Compound, Case, Theory, Remark, Initial-state Zn 1s binding-energy shift (relative to its element's mean in the defect-free film) [eV], Initial-state Zn 1s binding-energy shift (relative to the same atom without the defect) [eV]
amorphous Ga-Zn oxide (Ga:Zn = 1:5), "Zn atom (bonded to 3 O and 1 H; to 4 O without the defect; 1.79 Å from the defect) at an O vacancy holding one H (charge +1; as H on metal; the missing O was bonded to 1 Ga and 2 Zn; nearest metals Ga at 1.8 Å, Zn at 1.9 Å, Zn at 2.4 Å, Zn at 3.3 Å and Zn at 3.6 Å)", DFT (r2SCAN), "not checked against measurements; a learned potential made the glass; without the cell's charged background, about 0.2 eV higher per unit of positive charge; with the core hole its sign may differ", 0.69, 1.14
amorphous Ga-Zn oxide (Ga:Zn = 2:1), "Zn atom (bonded to 4 O; 3.06 Å from the defect) at interstitial H (charge +1; as a hydroxyl; nearest metals Zn at 2.4 Å, Ga at 2.4 Å, Ga at 2.5 Å, Zn at 2.6 Å and Ga at 2.7 Å)", DFT (r2SCAN), "not checked against measurements; a learned potential made the glass; without the cell's charged background, about 0.2 eV higher per unit of positive charge; with the core hole its sign may differ", -0.07, 0.04